Relaxed structures from a DFT study of Hf on La's site next to Hf on La's site in La2O3 (P-3m1)

They can include metastable forms and reference structures, such as a clean host or a free molecule. Learned potentials proposed many of the starting structures, and made any amorphous part.

A periodic cell (Hf2La46O72), relaxed in r2SCAN:
120
Lattice="0 13.632 0 11.8057 -6.816 0 0 -6.816 -12.2535" pbc="T T T"
O 3.505 -4.799 -11.565
O 1.965 -7.528 -11.502
O 0.364 -4.737 -11.514
O 0.003 2.343 -11.375
O 3.938 2.315 -11.351
O 5.862 -7.961 -11.254
O 9.867 -7.972 -11.339
O 7.851 -4.708 -11.334
O 1.972 -1.159 -11.29
O 5.792 -1.098 -11.297
O 9.823 -1.125 -11.28
O 7.916 2.225 -11.337
La 5.723 -5.606 -10.761
La 3.927 -2.483 -10.759
La 7.755 -2.382 -10.767
La 9.95 1.178 -10.761
La 0.066 4.632 -10.765
La 7.875 -9.097 -10.681
La 9.866 -5.683 -10.718
La 0.023 -2.356 -10.733
La 1.97 1.144 -10.724
La 5.899 1.141 -10.696
La 3.836 4.617 -10.734
Hf 1.935 -5.674 -10.486
O 1.951 3.613 -9.351
O 10.016 -10.311 -9.336
O 3.514 -6.565 -9.302
O 1.975 -3.873 -9.328
O 0.342 7.057 -9.33
O 5.779 -3.54 -9.249
O 9.756 -3.471 -9.2
O 0.016 0.05 -9.191
O 7.948 -6.937 -9.073
O 7.785 -0.017 -9.096
O 3.906 0.136 -9.104
O 5.979 3.376 -9.103
La 9.895 -7.928 -7.716
La 7.833 -4.646 -7.724
La 11.746 -4.485 -7.716
La 9.67 -1.186 -7.725
La 5.845 -1.139 -7.735
La 1.977 -0.972 -7.69
La 3.966 2.298 -7.677
La 1.953 5.746 -7.667
La 3.903 -4.602 -7.632
La 7.832 2.187 -7.64
La 6.027 5.558 -7.625
La 0.007 9.08 -7.645
O 7.803 -2.366 -7.095
O 0.085 -2.269 -7.088
O 3.843 -2.299 -7.123
O 11.732 -2.188 -7.138
O 1.94 1.262 -7.073
O 3.945 4.606 -7.065
O 5.863 -5.82 -7.032
O 9.843 -5.675 -7.034
O 5.877 1.118 -6.969
O 9.831 1.106 -7.045
O 7.981 4.466 -6.987
O 1.937 7.996 -6.88
O 5.908 -1.202 -5.353
O 9.894 -7.937 -5.285
O 7.821 -4.61 -5.267
O 11.787 -4.507 -5.274
O 9.694 -1.119 -5.287
O 1.97 -1.01 -5.267
O 1.944 5.733 -5.284
O 3.975 -4.625 -5.17
O 3.908 2.281 -5.23
O 11.752 2.284 -5.184
O 7.818 2.25 -5.103
O 5.957 5.547 -5.133
La 9.841 -5.66 -4.581
La 3.912 -2.288 -4.628
La 7.816 -2.34 -4.607
La 0.053 -2.244 -4.588
La 11.749 -2.213 -4.63
La 9.807 1.118 -4.551
La 5.912 -5.781 -4.539
La 5.818 1.026 -4.516
La 1.947 1.232 -4.523
La 3.835 4.547 -4.537
La 8.023 4.549 -4.549
La 1.94 7.969 -4.529
O 4.154 -0.404 -3.208
O 1.698 3.75 -3.244
O 11.798 -6.782 -3.071
O 9.796 -3.403 -3.099
O 11.724 -0.026 -3.072
O 9.903 3.524 -3.077
O 7.993 6.816 -3.083
O 1.96 10.298 -3.127
O 5.924 -3.449 -2.998
O 7.762 -0.07 -2.98
O 3.907 6.702 -3.011
O 5.484 3.15 -2.764
O 2.424 1.404 -1.833
La 2.066 -0.996 -1.652
La 5.883 -1.237 -1.561
La 0.149 2.295 -1.646
La 11.767 2.343 -1.558
La 1.879 5.685 -1.577
La 7.895 -4.585 -1.538
La 9.795 -1.146 -1.544
La 7.706 2.229 -1.465
La 5.804 5.538 -1.45
La 9.866 5.712 -1.544
La 3.95 9.073 -1.547
Hf 4.162 2.392 -1.313
O 9.938 -5.623 -0.877
O 5.638 1.015 -0.937
O 9.802 1.164 -0.928
O 3.702 4.36 -0.946
O 7.911 4.546 -0.945
O 5.899 7.888 -0.903
O 1.942 7.984 -0.92
O 0.084 11.435 -0.886
O 3.851 -2.292 -0.836
O 7.877 -2.321 -0.829
O 11.754 -2.32 -0.843

A periodic cell (Hf2La46O72, charge -2), relaxed in r2SCAN:
120
Lattice="0 13.632 0 11.8057 -6.816 0 0 -6.816 -12.2535" pbc="T T T"
O 11.804 -11.628 -11.423
O 9.882 -8.025 -11.35
O 7.874 -4.812 -11.423
O 9.796 -1.209 -11.35
O 0.029 2.3 -11.367
O 7.843 2.3 -11.367
O 3.936 2.37 -11.371
O 5.947 -7.577 -11.23
O 3.936 -5.141 -11.247
O 1.978 -1.122 -11.174
O 5.894 -1.122 -11.175
O 1.926 6.055 -11.23
Hf 1.925 -5.444 -11.122
Hf 5.947 -5.444 -11.122
La 3.936 -2.574 -10.849
La 0.076 -2.453 -10.776
La 7.797 -2.453 -10.776
La 7.852 -9.017 -10.677
La 9.921 -5.752 -10.709
La 9.757 1.064 -10.709
La 2.013 1.189 -10.704
La 5.86 1.188 -10.704
La 0.021 4.615 -10.677
La 3.936 4.753 -10.65
O 1.941 -4.077 -9.531
O 5.932 -4.077 -9.531
O 9.865 -10.356 -9.222
O 9.813 -3.54 -9.222
O 1.995 3.522 -9.224
O 5.878 3.523 -9.224
O 8.146 -6.935 -9.076
O 11.532 -0.119 -9.076
O 0.012 0.088 -9.124
O 7.86 0.088 -9.124
O 3.936 0.269 -9.094
O 3.936 -7.115 -8.847
La 3.936 -4.792 -7.882
La 7.861 -4.7 -7.757
La 2 -1.034 -7.79
La 5.872 -1.034 -7.789
La 0.011 8.932 -7.757
La 9.898 -7.995 -7.714
La 11.758 -4.568 -7.657
La 9.78 -1.18 -7.714
La 7.921 2.248 -7.657
La 1.976 5.625 -7.665
La 5.897 5.625 -7.665
La 3.936 2.302 -7.645
O 3.936 -2.369 -7.449
O 0.135 -2.368 -7.198
O 7.738 -2.368 -7.197
O 5.921 -5.761 -6.989
O 9.855 -5.719 -6.958
O 11.746 -2.328 -6.989
O 9.823 1.097 -6.958
O 1.957 1.172 -6.996
O 5.916 1.172 -6.996
O 7.932 4.488 -6.989
O 1.951 7.871 -6.989
O 3.936 4.49 -6.872
O 3.936 -4.561 -5.354
O 2.022 -1.155 -5.382
O 5.851 -1.155 -5.382
O 9.922 -8.004 -5.261
O 9.756 -1.188 -5.261
O 7.864 -4.584 -5.245
O 11.796 -4.578 -5.154
O 7.882 2.238 -5.154
O 1.939 5.636 -5.195
O 5.933 5.636 -5.195
O 0.008 9.048 -5.245
O 3.936 2.237 -5.134
La 0.066 -2.325 -4.666
La 3.936 -2.334 -4.706
La 7.806 -2.325 -4.666
La 5.865 -5.721 -4.582
La 9.815 -5.723 -4.563
La 11.768 -2.28 -4.573
La 1.976 1.093 -4.559
La 5.896 1.093 -4.559
La 9.863 1.093 -4.563
La 7.91 4.536 -4.573
La 2.008 7.911 -4.582
La 3.936 4.549 -4.501
O 3.936 6.909 -3.183
O 5.841 -3.382 -3.105
O 9.741 -3.393 -3.057
O 3.936 -0.178 -3.14
O 0.092 -0.096 -3.094
O 7.781 -0.096 -3.094
O 11.745 -0.055 -3.09
O 9.937 3.423 -3.057
O 7.934 6.761 -3.09
O 2.031 10.25 -3.105
O 1.931 3.421 -3.027
O 5.941 3.421 -3.027
La 2.005 -1.153 -1.596
La 5.867 -1.153 -1.596
La 9.768 -1.16 -1.568
La 0.051 2.282 -1.601
La 7.821 2.282 -1.601
La 9.91 5.656 -1.568
La 7.88 -4.545 -1.548
La 11.798 2.271 -1.548
La 3.936 2.381 -1.505
La 1.898 5.605 -1.474
La 5.974 5.605 -1.475
La 3.936 9.098 -1.538
O 1.975 1.055 -0.989
O 5.897 1.055 -0.989
O 3.936 4.72 -1.013
O 9.823 -5.697 -0.949
O 11.682 -2.293 -0.9
O 9.855 1.119 -0.949
O 7.996 4.523 -0.9
O 1.977 7.933 -0.901
O 5.896 7.933 -0.901
O 7.793 -2.27 -0.84
O 3.936 -2.229 -0.799
O 0.079 11.362 -0.84

A periodic cell (Hf2La46O72, charge +2), relaxed in HSEsol:
120
Lattice="0 13.5016 0 11.6927 -6.7508 0 0 -6.7508 -12.0849" pbc="T T T"
O 0.344 -4.744 -11.412
O 3.495 -4.622 -11.264
O 1.947 -1.17 -11.165
O 0.001 2.194 -11.175
O 3.877 2.299 -11.176
O 1.868 6.014 -11.229
O 9.776 -7.964 -11.107
O 7.761 -4.517 -11.093
O 5.854 -1.072 -11.075
O 9.815 -1.138 -11.117
O 7.874 2.288 -11.091
O 5.776 -7.774 -11.034
La 0.057 -2.401 -10.6
La 3.931 -2.237 -10.565
La 1.971 1.099 -10.563
La 9.869 1.124 -10.6
La 0.044 4.421 -10.588
La 7.704 -8.94 -10.525
La 9.73 -5.67 -10.54
La 5.704 -5.516 -10.542
La 7.83 -2.243 -10.486
La 5.853 1.214 -10.518
La 3.808 4.556 -10.508
Hf 1.902 -5.602 -10.378
O 5.659 -3.416 -9.161
O 1.913 3.493 -9.173
O 3.407 -6.44 -9.09
O 1.678 -3.837 -9.085
O 9.833 -3.377 -9.059
O 3.823 0.006 -9.067
O 5.78 3.419 -9.125
O 10.249 -10.433 -9.036
O 7.876 -6.79 -9.001
O 0.05 -0.113 -8.953
O 7.997 0.045 -8.964
O 0.285 7.218 -9.041
Hf 0.061 8.982 -7.747
La 9.848 -7.927 -7.618
La 7.802 -4.585 -7.608
La 11.685 -4.47 -7.562
La 5.826 -1.128 -7.64
La 9.725 -1.134 -7.561
La 7.951 2.145 -7.584
La 3.926 2.299 -7.586
La 5.951 5.569 -7.6
La 3.787 -4.495 -7.525
La 1.918 -1.04 -7.537
La 1.906 5.781 -7.525
O 7.802 -2.299 -7.05
O 7.88 4.403 -7.092
O 5.782 -5.658 -7.035
O 3.841 -2.233 -7.009
O 5.895 1.146 -7.032
O 1.962 1.186 -6.95
O 0.016 4.55 -6.96
O 3.879 4.594 -7.018
O 9.779 -5.67 -6.95
O 0.095 -2.634 -6.897
O 10.16 1.251 -6.862
O 1.619 8.124 -6.713
O 9.768 -7.946 -5.293
O 5.9 -1.143 -5.314
O 5.923 5.602 -5.253
O 3.91 -4.514 -5.173
O 7.78 -4.545 -5.224
O 9.7 -1.122 -5.218
O 1.925 -1.049 -5.157
O 7.885 2.176 -5.249
O 3.931 2.281 -5.172
O 1.966 5.743 -5.196
O 0.004 2.251 -5.089
La 5.887 1.081 -4.56
La 3.904 4.566 -4.551
La 5.846 -5.665 -4.544
La 9.731 -5.707 -4.535
La 7.78 -2.292 -4.548
La 0.006 -2.226 -4.466
La 3.938 -2.211 -4.523
La 1.992 1.182 -4.464
La 7.826 4.439 -4.533
La 0.034 4.547 -4.508
La 9.752 1.072 -4.422
La 1.996 7.925 -4.372
O 11.682 2.26 -4.149
O 11.415 -6.924 -3.084
O 4.201 -0.117 -3.138
O 2.017 3.661 -3.131
O 3.991 6.738 -3.062
O 9.664 -3.357 -2.979
O 5.862 -3.32 -3.016
O 7.755 -0.003 -3.028
O 5.9 3.383 -3.013
O 7.793 6.7 -3.025
O 2.241 10.304 -2.957
O 11.638 -0.281 -2.91
O 9.454 3.497 -2.902
O 1.973 1.12 -1.891
La 11.66 -4.545 -1.669
La 1.957 -1.145 -1.575
La 11.664 2.199 -1.577
La 3.904 2.308 -1.619
La 7.81 -4.457 -1.497
La 9.752 -1.186 -1.489
La 5.83 -1.059 -1.508
La 7.768 2.299 -1.481
La 1.929 5.584 -1.533
La 9.718 5.591 -1.517
La 5.876 5.672 -1.493
La 3.924 9.087 -1.506
O 1.959 7.88 -0.952
O 9.746 -5.607 -0.868
O 9.725 1.099 -0.868
O 0.038 11.18 -0.883
O 11.689 -2.363 -0.844
O 7.732 -2.222 -0.787
O 5.771 1.204 -0.792
O 3.956 4.502 -0.823
O 5.876 7.925 -0.817
O 3.887 -2.175 -0.748
O 7.756 4.523 -0.727

A periodic cell (Hf2La46O72), relaxed in HSEsol:
120
Lattice="0 13.5016 0 11.6927 -6.7508 0 0 -6.7508 -12.0849" pbc="T T T"
O 3.477 -4.75 -11.401
O 0.344 -4.687 -11.348
O 1.943 6.028 -11.336
O 9.774 -7.899 -11.181
O 7.782 -4.659 -11.169
O 7.839 2.209 -11.182
O 0.004 2.316 -11.217
O 3.897 2.294 -11.198
O 5.805 -7.881 -11.112
O 1.953 -1.152 -11.146
O 5.738 -1.082 -11.134
O 9.729 -1.116 -11.13
La 9.774 -5.632 -10.567
La 5.673 -5.546 -10.614
La 3.896 -2.459 -10.613
La 7.677 -2.357 -10.618
La 0.023 -2.335 -10.582
La 1.953 1.128 -10.575
La 9.846 1.163 -10.605
La 0.06 4.58 -10.61
La 3.802 4.571 -10.583
La 7.795 -9.007 -10.534
La 5.841 1.137 -10.549
Hf 1.913 -5.623 -10.343
O 9.909 -10.21 -9.192
O 3.486 -6.506 -9.171
O 1.954 -3.832 -9.196
O 1.933 3.565 -9.209
O 0.329 6.981 -9.195
O 5.727 -3.499 -9.121
O 9.675 -3.429 -9.072
O 0.023 0.039 -9.066
O 7.866 -6.867 -8.952
O 7.723 -0.011 -8.979
O 3.863 0.132 -8.983
O 5.911 3.355 -8.987
La 9.798 -7.858 -7.612
La 7.761 -4.6 -7.62
La 11.64 -4.444 -7.609
La 9.582 -1.175 -7.62
La 5.79 -1.126 -7.635
La 1.957 -0.965 -7.582
La 3.924 2.278 -7.573
La 1.933 5.688 -7.558
La 3.864 -4.557 -7.526
La 7.762 2.171 -7.537
La 5.965 5.511 -7.52
La 0.005 8.991 -7.535
O 3.81 -2.275 -7.023
O 7.727 -2.339 -6.998
O 0.082 -2.249 -6.983
O 11.623 -2.172 -7.032
O 1.924 1.243 -6.966
O 3.905 4.562 -6.961
O 5.809 -5.755 -6.934
O 9.75 -5.624 -6.941
O 5.821 1.107 -6.883
O 9.738 1.093 -6.942
O 7.899 4.429 -6.891
O 1.918 7.915 -6.786
O 5.85 -1.188 -5.281
O 9.796 -7.863 -5.212
O 7.751 -4.563 -5.198
O 11.676 -4.467 -5.199
O 9.605 -1.112 -5.216
O 1.951 -1.007 -5.19
O 3.876 2.26 -5.161
O 1.922 5.678 -5.204
O 3.933 -4.577 -5.101
O 11.642 2.26 -5.109
O 5.898 5.501 -5.07
O 7.745 2.231 -5.048
La 3.875 -2.264 -4.565
La 11.637 -2.196 -4.565
La 5.856 -5.722 -4.475
La 9.747 -5.609 -4.519
La 7.742 -2.316 -4.545
La 0.05 -2.223 -4.524
La 5.767 1.017 -4.459
La 9.71 1.106 -4.485
La 1.934 1.219 -4.453
La 3.8 4.505 -4.475
La 7.94 4.506 -4.484
La 1.923 7.893 -4.46
O 4.107 -0.378 -3.166
O 1.696 3.696 -3.202
O 9.708 -3.375 -3.055
O 1.943 10.199 -3.078
O 11.68 -6.724 -3.028
O 5.866 -3.417 -2.964
O 7.697 -0.064 -2.95
O 11.61 -0.026 -3.024
O 9.799 3.478 -3.035
O 3.874 6.648 -2.974
O 7.907 6.751 -3.044
O 5.452 3.133 -2.736
O 2.381 1.379 -1.791
La 2.041 -0.994 -1.633
La 0.14 2.271 -1.628
La 1.859 5.631 -1.556
La 7.818 -4.541 -1.518
La 5.826 -1.225 -1.54
La 9.703 -1.134 -1.523
La 11.652 2.316 -1.538
La 9.774 5.657 -1.522
La 3.911 8.987 -1.529
La 7.632 2.214 -1.445
La 5.75 5.484 -1.432
Hf 4.128 2.371 -1.304
O 9.838 -5.572 -0.865
O 5.597 1.004 -0.933
O 9.708 1.15 -0.907
O 3.67 4.329 -0.944
O 7.837 4.507 -0.934
O 5.842 7.816 -0.886
O 1.923 7.905 -0.909
O 0.08 11.321 -0.875
O 3.818 -2.269 -0.829
O 7.801 -2.297 -0.822
O 11.642 -2.298 -0.834

A periodic cell (Hf2La46O72, charge -2), relaxed in HSEsol:
120
Lattice="0 13.5016 0 11.6927 -6.7508 0 0 -6.7508 -12.0849" pbc="T T T"
O 11.683 -11.507 -11.257
O 7.806 -4.756 -11.257
O 9.788 -7.947 -11.195
O 9.702 -1.197 -11.195
O 0.03 2.277 -11.208
O 3.899 2.345 -11.212
O 7.767 2.277 -11.208
O 5.887 -7.523 -11.094
O 3.899 -5.09 -11.079
O 1.91 5.979 -11.094
Hf 1.903 -5.393 -10.962
Hf 5.894 -5.393 -10.962
O 1.966 -1.11 -11.037
O 5.831 -1.11 -11.038
La 3.899 -2.563 -10.708
La 9.828 -5.697 -10.56
La 0.082 -2.426 -10.625
La 7.715 -2.426 -10.625
La 9.662 1.053 -10.56
La 1.993 1.173 -10.555
La 5.804 1.173 -10.555
La 7.778 -8.933 -10.529
La 0.02 4.568 -10.529
La 3.899 4.699 -10.504
O 1.925 -4.011 -9.391
O 5.872 -4.011 -9.391
O 9.766 -10.247 -9.089
O 9.724 -3.496 -9.09
O 1.977 3.484 -9.093
O 5.82 3.484 -9.093
O 8.051 -6.864 -8.959
O 11.439 -0.113 -8.959
O 0.022 0.075 -9.005
O 7.775 0.075 -9.005
O 3.898 0.252 -8.962
O 3.899 -7.039 -8.731
La 3.898 -4.742 -7.765
La 1.982 -1.024 -7.679
La 5.815 -1.024 -7.679
La 9.801 -7.922 -7.61
La 7.788 -4.653 -7.647
La 11.65 -4.522 -7.553
La 9.689 -1.172 -7.61
La 7.84 2.229 -7.553
La 1.958 5.574 -7.556
La 5.839 5.574 -7.556
La 0.009 8.849 -7.647
La 3.899 2.281 -7.536
O 3.898 -2.343 -7.303
O 0.128 -2.342 -7.089
O 7.669 -2.342 -7.089
O 5.864 -5.703 -6.891
O 9.764 -5.668 -6.871
O 11.636 -2.303 -6.894
O 9.726 1.083 -6.871
O 1.941 1.158 -6.898
O 5.856 1.158 -6.898
O 7.854 4.448 -6.894
O 1.933 7.799 -6.891
O 3.899 4.454 -6.776
O 3.899 -4.523 -5.279
O 1.997 -1.141 -5.302
O 5.8 -1.141 -5.302
O 9.823 -7.926 -5.191
O 7.793 -4.542 -5.179
O 9.667 -1.176 -5.191
O 0.004 8.96 -5.18
O 11.683 -4.534 -5.095
O 3.899 2.22 -5.066
O 7.806 2.217 -5.095
O 1.922 5.583 -5.119
O 5.875 5.583 -5.119
La 3.898 -2.311 -4.651
La 0.063 -2.303 -4.601
La 7.734 -2.303 -4.601
La 5.812 -5.664 -4.515
La 9.725 -5.669 -4.5
La 11.655 -2.26 -4.507
La 1.957 1.085 -4.491
La 5.841 1.085 -4.491
La 9.765 1.082 -4.5
La 7.835 4.491 -4.507
La 1.985 7.837 -4.515
La 3.899 4.507 -4.43
O 5.792 -3.357 -3.066
O 3.899 -0.172 -3.097
O 0.083 -0.09 -3.054
O 7.714 -0.09 -3.054
O 3.899 6.847 -3.134
O 2.005 10.144 -3.066
O 9.655 -3.365 -3.021
O 11.63 -0.046 -3.043
O 1.905 3.381 -2.993
O 5.892 3.381 -2.993
O 9.835 3.386 -3.021
O 7.86 6.704 -3.044
La 1.986 -1.148 -1.574
La 5.811 -1.148 -1.574
La 0.054 2.264 -1.576
La 7.743 2.264 -1.576
La 7.806 -4.505 -1.529
La 9.673 -1.144 -1.547
La 11.684 2.246 -1.529
La 3.898 2.35 -1.483
La 1.879 5.551 -1.454
La 5.917 5.551 -1.455
La 9.816 5.607 -1.547
La 3.899 9.005 -1.522
O 1.953 1.039 -0.979
O 5.844 1.039 -0.979
O 3.898 4.665 -1.03
O 9.732 -5.641 -0.927
O 11.568 -2.267 -0.891
O 9.758 1.11 -0.928
O 7.922 4.484 -0.891
O 1.956 7.858 -0.887
O 5.841 7.857 -0.887
O 7.723 -2.253 -0.832
O 3.899 -2.217 -0.795
O 0.074 11.249 -0.832
